[transition-state theory on optB88-vdW//r²SCAN+rVV10] clean ruthenium (0001) surface, reaction HfCp(NMe2)3 → C11H22HfN3* + H* (by C-H scission; HfCp(NMe2)3 = (cyclopentadienyl)tris(dimethylamido)hafnium) at a full inhibitor layer of butanoic acid (bound by nPrCOOH → C4H7O2* + ½ H2; 6.3 per nm²), less one molecule per cell,, 1.57 nm² cell, gas at 10 Pa (remark: not checked against measurements; from a constrained structure, not a true saddle; the final products' energy is unknown; with estimated vibrations): log10 of the net turnover frequency in s⁻¹ at 150 °C, neglecting competing reactions = -61.0, log10 of the net turnover frequency in s⁻¹ at 250 °C, neglecting competing reactions = -50.7, log10 of the net turnover frequency in s⁻¹ at 350 °C, neglecting competing reactions = -43.7
[transition-state theory on ωB97M-V//r²SCAN+rVV10] amorphous SiO2 with 4.1 OH/nm², reaction O-H* + Ru(dmbd)(CO)3 → O-Ru(CO)3(dmbd·H)* (Ru(dmbd)(CO)3 = tricarbonyl(2,3-dimethylbutadiene)ruthenium) at a full inhibitor layer of butylphosphonic acid (bound by BuPO3H2 + OH* → PC4H10O3* + H2O; 3.4 per nm²), 1.45 nm² cell, gas at 10 Pa (remark: not checked against measurements; from a constrained structure, not a true saddle; one patch of a glass that a learned potential made; the final products' energy is unknown; the slab has a lower form; with estimated vibrations): log10 of the net turnover frequency in s⁻¹ at 150 °C, neglecting competing reactions = -53.1, log10 of the net turnover frequency in s⁻¹ at 250 °C, neglecting competing reactions = -43.2, log10 of the net turnover frequency in s⁻¹ at 350 °C, neglecting competing reactions = -36.4
[transition-state theory on optB88-vdW//r²SCAN+rVV10] clean TiN(100), reaction [C5H4N]* + Ru(EtCp)(dmpd) → dmpd* + [C5H4N]Ru(EtCp)* (Ru(EtCp)(dmpd) = (2,4-dimethylpentadienyl)(ethylcyclopentadienyl)ruthenium) at a full inhibitor layer of pyridine (bound by pyridine → C5H4N* + ½ H2; 4.5 per nm²), 1.78 nm² cell, gas at 10 Pa (remark: not checked against measurements; from a constrained structure, not a true saddle; the final products' energy is unknown; with estimated vibrations): log10 of the net turnover frequency in s⁻¹ at 150 °C, neglecting competing reactions = -80.0, log10 of the net turnover frequency in s⁻¹ at 250 °C, neglecting competing reactions = -65.0, log10 of the net turnover frequency in s⁻¹ at 350 °C, neglecting competing reactions = -54.8
[transition-state theory on optB88-vdW//r²SCAN+rVV10] amorphous HfO2 with 6.7 OH/nm², reaction MoO2Cl2 → MoO2Cl* + Cl* at a full inhibitor layer of ethanol (bound by EtOH + OH* → C2H5O* + H2O; 5.9 per nm²), 1.19 nm² cell, gas at 10 Pa (remark: not checked against measurements; one patch of a glass that a learned potential made; the product can fall back, so it assumes a further step that takes 1 s; with estimated vibrations): log10 of the net turnover frequency in s⁻¹ at 250 °C, neglecting competing reactions = -19.1, log10 of the net turnover frequency in s⁻¹ at 400 °C, neglecting competing reactions = -17.9, log10 of the net turnover frequency in s⁻¹ at 550 °C, neglecting competing reactions = -17.1
[transition-state theory on optB88-vdW//r²SCAN+rVV10] amorphous Al2O3 with 7.2 OH per nm², reaction O-H* + MoO2Cl2 → O-MoO2Cl* + HCl at a full inhibitor layer of butyl(dimethylamino)dimethylsilane (bound by SiMe2(nBu)(NMe2) + H* → SiC6H15* + C2H7N; 2.7 per nm²), 1.11 nm² cell, gas at 10 Pa (remark: not checked against measurements; one patch of a glass that a learned potential made; the slab has a lower form; with estimated vibrations): log10 of the net turnover frequency in s⁻¹ at 250 °C, neglecting competing reactions = -13.7, log10 of the net turnover frequency in s⁻¹ at 400 °C, neglecting competing reactions = -10.9, log10 of the net turnover frequency in s⁻¹ at 550 °C, neglecting competing reactions = -9.1
[transition-state theory on HSE06-D3(BJ)//r²SCAN+rVV10] amorphous TiO2 with 4.1 OH/nm², reaction O-H* + MoF6 → O-MoF5* + HF (with that O pulled off the surface in the product's settled form), 1.46 nm² cell, gas at 10 Pa (remark: r2SCAN+rVV10 missed its lab check on sticking probabilities; a higher saddle may lie on the way; an unconfirmed saddle; one patch of a glass that a learned potential made; with estimated vibrations): log10 of the net turnover frequency in s⁻¹ at 150 °C, neglecting competing reactions = 2.1, log10 of the net turnover frequency in s⁻¹ at 250 °C, neglecting competing reactions = 1.7, log10 of the net turnover frequency in s⁻¹ at 350 °C, neglecting competing reactions = 1.4, log10 of the net turnover frequency in s⁻¹ at 450 °C, neglecting competing reactions = 1.3
[transition-state theory on HSE06-D3(BJ)//r²SCAN+rVV10] non-crystalline Si3N4 with 4.3 surface NH2 and 4.3 surface NH per square nanometer, reaction [C5H7O2]* + RuCp2 → C5H5* + [C5H7O2]Ru(C5H5) (RuCp2 = bis(cyclopentadienyl)ruthenium) at a full inhibitor layer of acetylacetone (enol) (bound by Hacac + NH2* → C5H7O2* + NH3; 3.4 per nm²), less one molecule per cell,, 1.16 nm² cell, gas at 10 Pa (remark: not checked against measurements; from a constrained structure, not a true saddle; its edge-sharing tetrahedra may be unusually reactive; one patch of a glass that a learned potential made; the final products' energy is unknown; the slab has a lower form; with estimated vibrations): log10 of the net turnover frequency in s⁻¹ at 150 °C, neglecting competing reactions = -63.1, log10 of the net turnover frequency in s⁻¹ at 250 °C, neglecting competing reactions = -51.2, log10 of the net turnover frequency in s⁻¹ at 350 °C, neglecting competing reactions = -43.0
[transition-state theory on r²SCAN+rVV10] bare W(110), reaction Hf(NMe2)4 → Hf(NMe2)3* + NMe2* (Hf(NMe2)4 = tetrakis(dimethylamido)hafnium) at a full inhibitor layer of bis(dimethylamino)dimethylsilane (bound by SiMe2(NMe2)2 → SiC4H12N* + C2H6N*; 1.3 per nm²), 1.48 nm² cell, gas at 10 Pa (remark: not checked against measurements; an unconfirmed saddle; the inhibitors move aside, over an unknown barrier; the product can fall back, so it assumes a further step that takes 1 s; with estimated vibrations): log10 of the net turnover frequency in s⁻¹ at 150 °C, neglecting competing reactions = -29.6, log10 of the net turnover frequency in s⁻¹ at 250 °C, neglecting competing reactions = -27.7, log10 of the net turnover frequency in s⁻¹ at 350 °C, neglecting competing reactions = -26.4
[transition-state theory on optB88-vdW//r²SCAN+rVV10] clean copper (111) surface, reaction RuO4 → RuO3* + O* at a full inhibitor layer of aniline (bound by aniline → C6H6N* + ½ H2; 5.4 per nm²), 1.48 nm² cell, gas at 10 Pa (remark: not checked against measurements; from a constrained structure, not a true saddle; the final products' energy is unknown; the top may be a constrained point on the way into the layer; with estimated vibrations): log10 of the net turnover frequency in s⁻¹ at 150 °C, neglecting competing reactions = -38.2, log10 of the net turnover frequency in s⁻¹ at 250 °C, neglecting competing reactions = -30.8, log10 of the net turnover frequency in s⁻¹ at 350 °C, neglecting competing reactions = -25.8
[transition-state theory on rev-vdW-DF2//r²SCAN+rVV10] amorphous Ta2O5 with 4.7 OH/nm², reaction [C5H7O2]* + Ru(EtCp)2 → EtCp* + [C5H7O2]Ru(EtCp)* (Ru(EtCp)2 = bis(ethylcyclopentadienyl)ruthenium) at a full inhibitor layer of acetylacetone (enol) (bound by Hacac + OH* → C5H7O2* + H2O; 3.1 per nm²), less one molecule per cell,, 1.27 nm² cell, gas at 10 Pa (remark: not checked against measurements; a lower path may exist; from a constrained structure, not a true saddle; one patch of a glass that a learned potential made; the constraint may raise the top; the product can fall back, so it assumes a further step that takes 1 s; the slab has a lower form; with estimated vibrations): log10 of the net turnover frequency in s⁻¹ at 150 °C, neglecting competing reactions = -43.0, log10 of the net turnover frequency in s⁻¹ at 250 °C, neglecting competing reactions = -35.4, log10 of the net turnover frequency in s⁻¹ at 350 °C, neglecting competing reactions = -31.8
[transition-state theory on r²SCAN+rVV10] clean molybdenum (110) surface, reaction [C6H5N]H* + GaMe3 → [C6H5N]GaMe2* + CH4 (GaMe3 = trimethylgallium) at a full inhibitor layer of aniline (bound by aniline → C6H6N* + ½ H2; 2.6 per nm²), 1.54 nm² cell, gas at 10 Pa (remark: not checked against measurements; with estimated vibrations): log10 of the net turnover frequency in s⁻¹ at 150 °C, neglecting competing reactions = -10.2, log10 of the net turnover frequency in s⁻¹ at 250 °C, neglecting competing reactions = -8.5, log10 of the net turnover frequency in s⁻¹ at 350 °C, neglecting competing reactions = -7.3